VPt2S6 (space group P-3m1), Sb substituting for V, 1 in 4 / r2SCAN+rVV10 / mean density of states in a window of roughly ±0.4 eV centred on E$_F$: 0.262 states/eV per atom / spin polarization around the Fermi energy: 48.82 % / net spin magnetization integrated over the cell: 3.915 μB / highest spin magnetic moment among all atomic sites: 1.378 μB